Calculated properties

According to DFT (PBEsol), Al in place of an interfacial Ru atom in the RuAl(110)/Ti(0001) coincidence cell (one antisite defect in every 1.26 nm², 10:18 surface cells coincident, 5.3° twist, Ti lattice strained by -2.2% and -4.2%) (remark: not checked against measurements; an idealized interface, with no sites tried inside the Ti; a lower structure may exist; a lower, rearranged form isn't counted) has a lowest segregation energy, referenced to a substitutional site in bulk RuAl (negative values favour segregation) of 0.18 eV.